Computed values

- zircon-type ZrSiO₄, N_O-Y_Zr complex, 0 charge state, spin-1, near-Cs symmetry: HSE06 hybrid DFT (remark: such values missed their lab check; not corrected for spin contamination; values under 150 MHz may be the supercell's) D_SS 45673 MHz, magnitude of the spin-spin contribution to the fine-structure parameter E 37 MHz